Simulation summary

Task: estimate the LAK on r²SCAN geometries result for a Ga atom (neighbours O at 1.75, 1.83, 1.84 and 2.17 Å; nearest metal Ga at 2.77 Å; 2.64 Å from the defect) at an O vacancy (charge +2; the missing O was bonded to 3 Ga; nearest metals Ga at 2.5 Å, Ga at 2.6 Å, Ga at 2.8 Å, Zn at 3.5 Å and Ga at 3.6 Å) in amorphous oxide with a metal composition of In:Ga:Zn = 1:2:1 (remark: such values missed their lab check; a learned potential made the glass; includes a lasting rearrangement of the glass).
Answer: nuclear quadrupole coupling constant C_Q of ⁷¹Ga 45.4 MHz and quadrupolar asymmetry 0.39

Task: estimate the RPBE on r²SCAN geometries result for Ag in solid solution in ruthenium metal (P6<sub>3</sub>/mmc) (remark: the same calculation in r2SCAN missed its lab check on differences between solutes).
Answer: equilibrium vacancy-mechanism diffusion activation energy Q, measured from its lowest-energy site 4.36 eV

Task: estimate the transition-state theory on rev-vdW-DF2//r²SCAN+rVV10 result for the reaction [C6H13S]* + Hf(NMe2)4 → NMe2* + [C6H13S]Hf(NMe2)3 (Hf(NMe2)4 = tetrakis(dimethylamido)hafnium) at a full inhibitor layer of hexanethiol (bound by HexSH + OH* → C6H13S* + H2O; 4.2 per nm²), less one molecule per cell, on amorphous HfO<sub>2</sub> film surface with an areal OH density of 6.7/nm² (1.19 nm² supercell, gas pressure 10 Pa) (remark: not checked against measurements; from a constrained structure, not a true saddle; one patch of a glass that a learned potential made; the constraint may raise the top; with estimated vibrations).
Answer: Arrhenius activation energy for reaction from the adsorbed state (250 °C) 1.45 eV, log10 k<sub>fwd</sub> (k<sub>fwd</sub> in s⁻¹, adsorbed reactant) at 250 °C -4.4 and log10 of the reaction probability at 250 °C -17.9

Task: estimate the LAK ΔSCF on r²SCAN geometries result for an In atom (with a share of the trapped electrons; neighbours O at 2.18, 2.22, 2.28 and 2.28 Å; nearest metal Zn at 2.94 Å; 2.71 Å from the defect) at interstitial H (charge -1; as a hydroxyl; nearest metals Zn at 2.4 Å, Zn at 2.4 Å, Zn at 2.6 Å, Zn at 2.7 Å and In at 2.7 Å) in amorphous In-Ga-Zn oxide (In:Ga:Zn = 1:3:6) (remark: not checked against measurements; a learned potential made the glass; it may ionize in a larger cell; metals trap two of the electrons, and in HSE06 such forms are almost never as stable as charge +1; without the cell's charged background, about 0.2 eV higher per unit of positive charge).
Answer: In 3d core-level binding energy shift relative to the In average in the defect-free film -0.76 eV